DFT results

Nb3Se4 (space group #176) was studied in GFN1-xTB (tight binding), where its density of states within about 0.4 eV of the Fermi level equals 0.993 states/eV per atom.
CV2 (space group #164) was studied in HSE06 hybrid DFT, where its density of states within about 0.4 eV of the Fermi level equals 0.331 states/eV per atom.